Simulation summary

compound; symmetry; case; method; remark; result
WO₂Cl₂ + SiH₃ → WO₂Cl + SiH₃Cl (abstraction, gas phase); -; -; transition-state theory with Eckart tunneling on PBE0-D3(BJ)//ωB97X-D3(BJ); "not checked against measurements; overstated, as the saddle lies below the reactants; strong spin-orbit coupling is left out"; "log10 k at 100 °C (high-pressure limit, k in cm³ molecule⁻¹ s⁻¹) -11.6; log10 k at 200 °C (high-pressure limit, k in cm³ molecule⁻¹ s⁻¹) -12.0; log10 k at 300 °C (high-pressure limit, k in cm³ molecule⁻¹ s⁻¹) -12.2; log10 k at 400 °C (high-pressure limit, k in cm³ molecule⁻¹ s⁻¹) -12.4"
Ir(111), with a quarter layer of O in fcc hollows (2×2); -; C atom (bonded to 3 C and Pt) of intact adsorbed Pt(MeCp)Me3, coverage 0.98 per nm²; r²SCAN ΔSCF on r²SCAN+rVV10 geometries; its lab check passed, but had no case like this; binding energy of the C 1s photoemission line (zero at the Fermi level, calibrated using one measured line) 284.73 eV
α-cristobalite SiO2(101) with 4.9 single silanols per nm²; -; "band of the rock of CH3 bonded to C (mixed with the rock of CH2 bonded to C and N; the 3rd highest in wavenumber of 3 such; one mode per cell) at the reacting site after the step O-H* + Hf(NEtMe)4 → O-Hf(NEtMe)3* + HNEtMe, 1.6 nm² cell"; rev-vdW-DF2; "not checked against measurements; the product may have lower forms"; integrated IR absorption intensity per cell, polarised along the surface normal 0.4 km/mol
clean Si(001)-(2×1) surface; -; band of the Si-Si stretch of SiH2 bonded to Si (one mode per cell) at the reacting site after the step Si2H6(g) → Si2H5* + H* (at the two atoms of one dimer (bare Si and bare Ge)), supercell cross-section 2.4 nm²; PBEsol; the product may have lower forms; mean length of the bonds involved in the stretch 2.346 Å
near-interface O vacancy with 2 N substituted for 2 O beside it, for amorphous HfO₂ on amorphous InGaZn₄O₇; -; 0.2 Å deep in a-HfO₂, measured from interface 1; r²SCAN; "one site in one model; one charge is only metastable; the glass itself may hold the carrier; the defect moves or rebonds away from this site; the same calculation in HSE06 missed its lab check"; "E_t − E_v (+4/+3), a-InGaZn₄O₇ 1.59 eV; E_t − E_v (+4/+1), a-InGaZn₄O₇ 1.47 eV; E_t − E_v (+3/+2), a-InGaZn₄O₇ 1.59 eV"
amorphous InGaZnO4 of low density (4.75 g/cm³); -; "O atom (bonded to 2 Ga and 1 Zn; 3.62 Å from the defect) at interstitial H (charge -1; as a hydroxyl; nearest metals Zn at 2.6 Å, Zn at 2.6 Å, In at 2.7 Å, Ga at 2.8 Å and Ga at 3.1 Å)"; r²SCAN; "such values missed their lab check; a learned potential made the glass; metals trap two of the electrons, and in HSE06 such forms are almost never as stable as charge +1"; "NQCC C_Q for ¹⁷O 4.92 MHz; EFG asymmetry parameter η 0.60"
decomposition of chemisorbed or physisorbed PF₂ to surface-bound PF and F on Al/Co-terminated CoAl(110); -; -; rev-vdW-DF2; this method missed its lab check; activation energy from the adsorbed reactant 0.23 eV
the aqueous reaction CH3COOH + Ga(OH)2(PH2)(H2O) → Ga(OH)2(OC(O)(CH3))(H2O) + PH3; -; undissociated molecules at 1 mol/L in pure water, no explicit solvent; r²SCAN-D4/SMD//B3LYP-D4; checked against only a few measurements; Gibbs free energy of reaction at 25 °C -35.8 kJ/mol
the reaction SiCl3CH3* → CH3* + SiCl3* on W(110); -; -; r²SCAN+rVV10//rev-vdW-DF2; "the same calculation in rev-vdW-DF2 missed its lab check; the path may rise further; only an estimate, as no saddle converged; further bonds break past the saddle"; "activation energy from the adsorbed reactant 0.08 eV; TS energy vs. gas-phase reactant -0.71 eV"
gas-phase EI fragmentation GaH₃ + e⁻ → [GaH₂]⁺ + H + 2e⁻; -; -; CCSD(T)//ωB97X-D3(BJ); not checked against measurements; thermochemical reaction threshold ΔE(0 K) 10.44 eV
CaAuSn; Imm2; r2SCAN structure, axes a < b < c; HSE06; -; "ρ₀λ product along a (constant mean free path approximation) 34.4 ×10⁻¹⁶ Ω m²; resistivity–mean free path product for transport along b, constant-λ approximation 19.0 ×10⁻¹⁶ Ω m²; c-axis ρ₀λ figure of merit in the constant-mean-free-path approximation 39.2 ×10⁻¹⁶ Ω m²; resistivity times electron mean free path (same λ for all states, from the directional mean of the conductivity) 28.0 ×10⁻¹⁶ Ω m²"
aqueous conversion of [Sn(C2H3N3)(H2O)3]²⁺ (distorted seesaw, singlet, ligand bound by 1 ring N, protonated at ring N) to [Sn(C2H3N3)(H2O)2]²⁺ (trigonal pyramidal, singlet, ligand bound by 1 ring N, protonated at ring N); -; "balanced by liquid water; ligand, in any protonation state: 1,2,4-triazole"; LC-ωPBE-D3(BJ)/SMD//B3LYP-D4 with no outer waters; not checked against measurements; standard Gibbs free energy change at 25 °C 10.0 kJ/mol
clean Ge(001)-2×1; -; "reaction SiH2Cl2(g) → SiHCl2* + H* (dissociative adsorption; SiHCl2 goes to the Sn atom and H to the Ge atom) at neighbouring atoms of two dimers in one row (bare Ge and bare Sn), 2.56 nm² cell"; r²SCAN+rVV10; -; "length of the newly formed Si-Sn bond in the product 2.57 Å; length of the newly formed H-Ge bond in the product 1.54 Å"
gas-phase reaction GeBr3 → GeBr2 + Br; -; -; a collision-limit estimate on PBE0-D3(BJ); not checked against measurements; "log₁₀ of the upper-bound high-pressure-limit rate coefficient in s⁻¹ at 200 °C -0.7; log₁₀ of the upper-bound high-pressure-limit rate coefficient in s⁻¹ at 300 °C 2.2; log₁₀ of the upper-bound high-pressure-limit rate coefficient in s⁻¹ at 400 °C 4.3"
SiMe4 adsorbed on chlorinated monoclinic HfO2(-111), with 2.3 terminal Cl and 6.9 bridging Cl per nm²; -; coverage 0.76 per nm², intact; rev-vdW-DF2//r²SCAN+rVV10; not checked against measurements; adsorption energy (negative if bound) -0.33 eV
otherwise clean 2×1-reconstructed Ge(001) under an in-plane strain of +1.5%; -; "reaction SiH2* → SiH* + H* (decomposition of an adsorbed fragment; the group's H moves to a surface Ge atom that is two bonds from its site) bridging the two atoms of one dimer (Ge and Ge), periodic surface cell, 2.64 nm²"; r²SCAN+rVV10; -; "R(H-Ge) in the transition-state geometry, new bond 1.72 Å; TS bond length of the Si–H bond that is cleaved 2.11 Å; minimum possible magnitude of the imaginary frequency at the saddle point 816 cm-1"